- missing O atom with F added, near the boundary of amorphous HfO2 on amorphous InGaZnO4, 6.3 Å deep in a-InGaZnO4, measured from interface 1: DFT-HSE06 (remark: one site in one model; includes a wider rearrangement of the stack; not checked against measurements) fluorine binding energy with respect to interstitial F 5.0 Å into amorphous InGaZnO4 (positive = bound), Fermi level at the conduction-band minimum of amorphous InGaZnO4 1.47 eV